Simulation summary

[r²SCAN+rVV10] Y4CP (C2/c, no. 15): minimum Y–C interatomic distance = 2.46 angstrom, minimum Y–P interatomic distance = 2.71 angstrom
[r²SCAN] LaPd3As2 (C2/m, no. 12): minimum Pd–As interatomic distance = 2.42 angstrom, minimum La–As interatomic distance = 3.17 angstrom
[r²SCAN+rVV10] Ba2Pt3AuBi4 (P-4m2): minimum Pt–Bi interatomic distance = 2.73 angstrom, minimum Au–Bi interatomic distance = 2.84 angstrom, minimum Ba–Pt interatomic distance = 3.59 angstrom
[r²SCAN] Y12Rh6In (Im-3, no. 204): Rh–Rh nearest-neighbor distance = 2.50 angstrom, minimum Y–Rh interatomic distance = 2.67 angstrom, minimum Y–In interatomic distance = 3.53 angstrom
[r²SCAN] RhPdGa2 (P4/mmm, no. 123): minimum Pd–Ga interatomic distance = 2.65 angstrom, minimum Rh–Ga interatomic distance = 2.65 angstrom
[r²SCAN] Na2GaAlO4 (I-4, no. 82): minimum Al–O interatomic distance = 1.77 angstrom, minimum Ga–O interatomic distance = 1.85 angstrom, minimum Na–O interatomic distance = 2.32 angstrom
[r²SCAN+rVV10] Gd6RuCl10 (P-1, no. 2): minimum Gd–Ru interatomic distance = 2.62 angstrom, minimum Gd–Cl interatomic distance = 2.69 angstrom
[r²SCAN] LaAu3In4 (P4/mmm, no. 123): Au–Au nearest-neighbor distance = 2.67 angstrom, minimum Au–In interatomic distance = 2.79 angstrom, minimum La–Au interatomic distance = 3.47 angstrom
[r²SCAN+U] Cs2NpO4 (I4/mmm): minimum Np–O interatomic distance = 1.90 angstrom, minimum Cs–O interatomic distance = 3.13 angstrom
[r²SCAN+U+rVV10] Rb3MnCl6 (P21/c, no. 14): minimum Mn–Cl interatomic distance = 2.31 angstrom, minimum Rb–Cl interatomic distance = 3.09 angstrom
[r²SCAN] K3Sb7O9S3 (P63, no. 173): minimum Sb–O interatomic distance = 1.97 angstrom, minimum Sb–S interatomic distance = 2.43 angstrom, minimum K–O interatomic distance = 2.75 angstrom
[r²SCAN] KYCu2P2 (P-3m1, no. 164): minimum Cu–P interatomic distance = 2.31 angstrom, minimum Y–P interatomic distance = 2.93 angstrom, minimum K–Cu interatomic distance = 3.38 angstrom
[r²SCAN] Pd12Al3Sb (P4/mmm, no. 123): minimum Pd–Al interatomic distance = 2.70 angstrom, Pd–Pd nearest-neighbor distance = 2.73 angstrom, minimum Pd–Sb interatomic distance = 2.77 angstrom
[r²SCAN+rVV10] Li2MgZrTe4 (P2/m): minimum Zr–Te interatomic distance = 2.91 angstrom, minimum Mg–Te interatomic distance = 2.93 angstrom, minimum Li–Te interatomic distance = 2.94 angstrom
[r²SCAN] Ba2IrTaO6 (Fm-3m, no. 225): minimum Ta–O interatomic distance = 1.99 angstrom, minimum Ir–O interatomic distance = 2.07 angstrom, minimum Ba–O interatomic distance = 2.87 angstrom
[r²SCAN] InBO2 (P41, no. 76): minimum B–O interatomic distance = 1.35 angstrom, minimum In–O interatomic distance = 2.30 angstrom